Q: What does r²SCAN give for ordered CdSiAs0.5P1.5 (C2)?
A: The density is 4.27 g/cm³, the energy above competing phases is 3 meV/atom and the cohesive energy is 3.33 eV/atom.

Task: estimate the r²SCAN+rVV10 result for zinc tantalate (Imm2).
Answer: density 8.08 g/cm³, energy above competing phases 56 meV/atom and cohesive energy 6.72 eV/atom

Task: estimate the r²SCAN+U result for ordered Ba0.75Sr0.25MoO4 (P-4).
Answer: density 4.86 g/cm³ and energy above competing phases 4 meV/atom

Q: What does r²SCAN+rVV10 give for AgInSeS (Cc)?
A: The density is 5.37 g/cm³, the energy above competing phases is 4 meV/atom and the cohesive energy is 3.41 eV/atom.

As measured, Ag0.5Al2.5S4 (alloy, spinel, Fd-3m) has a density of 3.26 g/cm³ (X-ray density).
Task: estimate the r²SCAN result for AgAl5S8 (P-4).
Answer: density 2.78 g/cm³, energy above competing phases 28 meV/atom and cohesive energy 4.30 eV/atom

Task: estimate the r²SCAN result for Th6Mn23-type Lu6Fe23 (Fm-3m).
Answer: density 9.12 g/cm³, energy above competing phases -35 meV/atom, cohesive energy 4.67 eV/atom and states at Fermi level 0.33 per eV per atom

Task: estimate the r²SCAN+rVV10 result for Cs2InBr5 (Pnma).
Answer: density 4.47 g/cm³, energy above competing phases 11 meV/atom and cohesive energy 3.03 eV/atom

Task: estimate the r²SCAN result for ordered Hf0.5Zr0.5B2 (Pmmm).
Answer: density 8.59 g/cm³, energy above competing phases 0 meV/atom and states at Fermi level 0.09 per eV per atom

Task: estimate the r²SCAN+rVV10 result for Tl2CdGeTe4 (I-42m).
Answer: density 7.24 g/cm³, energy above competing phases -14 meV/atom and cohesive energy 2.84 eV/atom

Q: What does r²SCAN+rVV10 give for CuGa2Te4 (I-42m)?
A: The density is 5.89 g/cm³, the energy above competing phases is 39 meV/atom, the cohesive energy is 3.17 eV/atom and the states at Fermi level is 0.48 per eV per atom.

Task: estimate the revTPSS result for L11 NiCu (R-3m).
Answer: density 9.49 g/cm³ and states at Fermi level 0.76 per eV per atom

Q: What does r²SCAN+rVV10 give for magnesium cyanamide (R-3m)?
A: The density is 2.48 g/cm³, the energy above competing phases is -324 meV/atom and the cohesive energy is 5.57 eV/atom.

Task: estimate the r²SCAN+D4 result for Cd(NH2)I (Pmma).
Answer: density 4.56 g/cm³ and energy above competing phases 6 meV/atom

As measured, GaP (F-43m) has a density of 4.1297 g/cm³ (single crystal, 300 K).
Q: What does r²SCAN give for zinc-blende GaP (F-43m)?
A: The density is 4.13 g/cm³ and the energy above competing phases is -465 meV/atom.

Q: What does r²SCAN give for TaWB2 (Amm2)?
A: The density is 14.91 g/cm³, the energy above competing phases is -7 meV/atom, the cohesive energy is 7.72 eV/atom and the states at Fermi level is 0.33 per eV per atom.

Task: estimate the r²SCAN result for Ba2OTe (P4/nmm).
Answer: density 4.68 g/cm³, energy above competing phases 231 meV/atom and cohesive energy 4.55 eV/atom

Task: estimate the rev-vdW-DF2 result for In2SnSe4 (C2/m).
Answer: density 5.73 g/cm³, energy above competing phases 28 meV/atom and states at Fermi level 0.10 per eV per atom

Q: What does r²SCAN+rVV10 give for YAlSe3 (Pm)?
A: The density is 4.22 g/cm³, the energy above competing phases is 25 meV/atom and the cohesive energy is 4.80 eV/atom.

Q: What does r²SCAN give for scandium monogermanide (Cmcm)?
A: The density is 5.12 g/cm³, the energy above competing phases is -41 meV/atom, the cohesive energy is 4.85 eV/atom and the states at Fermi level is 0.47 per eV per atom.

Task: estimate the r²SCAN result for ErNiSb2 (P4/nmm).
Answer: density 8.97 g/cm³, energy above competing phases 75 meV/atom and states at Fermi level 0.53 per eV per atom

Q: What does LDA give for MgTc (Pm-3m)?
A: The density is 6.78 g/cm³, the energy above competing phases is 701 meV/atom and the states at Fermi level is 1.94 per eV per atom.

Q: What does rev-vdW-DF2 give for Th2AsI2 (R-3m)?
A: The density is 7.85 g/cm³, the energy above competing phases is -28 meV/atom and the states at Fermi level is 0.46 per eV per atom.

In experiments on NbN (fcc, Fm-3m), the density is 8.4 g/cm³ (298 K). In experiments on NbN (phase not stated), the cohesive energy is 7.51 eV per atom.
Task: estimate the r²SCAN result for WC-type niobium nitride.
Answer: density 8.17 g/cm³, energy above competing phases 6 meV/atom, cohesive energy 6.94 eV/atom and states at Fermi level 0.08 per eV per atom

Q: What does r²SCAN+D4 give for TiSBr (Pmmn)?
A: The density is 3.99 g/cm³, the energy above competing phases is 19 meV/atom and the states at Fermi level is 0.34 per eV per atom.

Task: estimate the r²SCAN+rVV10 result for defect chalcopyrite cobalt thiogallate.
Answer: density 3.82 g/cm³, energy above competing phases -17 meV/atom and cohesive energy 4.08 eV/atom

Experimentally, AlSb (F-43m) has a density of 4.26 g/cm³ (cubic, 298 K) and a cohesive energy of 160 kcal/mol, or 3.47 eV per atom (ZnS type, atomization enthalpy at 298 K, thermochemical cycle).
Task: estimate the r²SCAN+rVV10 result for AlSb (F-43m).
Answer: density 4.23 g/cm³, energy above competing phases -238 meV/atom and cohesive energy 3.51 eV/atom

Task: estimate the r²SCAN+rVV10 result for AgIn2PS2 (I-4m2).
Answer: density 4.85 g/cm³, energy above competing phases 44 meV/atom and cohesive energy 3.50 eV/atom

Task: estimate the GGA-PBEsol result for Sc3MgAg4 (P4/mmm).
Answer: density 6.46 g/cm³, energy above competing phases 13 meV/atom and states at Fermi level 0.73 per eV per atom

Q: What does rev-vdW-DF2 give for Ta3Se2 (I4/mmm)?
A: The density is 11.99 g/cm³, the energy above competing phases is 31 meV/atom and the states at Fermi level is 0.42 per eV per atom.

Q: What does r²SCAN give for LaNb7O12 (P21/c)?
A: The density is 6.53 g/cm³, the energy above competing phases is -7 meV/atom and the cohesive energy is 6.95 eV/atom.

Q: What does r²SCAN give for Ti4N3 (R-3m)?
A: The density is 5.19 g/cm³, the energy above competing phases is 21 meV/atom, the cohesive energy is 6.48 eV/atom and the states at Fermi level is 0.50 per eV per atom.

Q: What does r²SCAN+rVV10 give for Sc4IrIn3 (P4/mmm)?
A: The density is 7.20 g/cm³, the energy above competing phases is 8 meV/atom, the cohesive energy is 4.73 eV/atom and the states at Fermi level is 0.43 per eV per atom.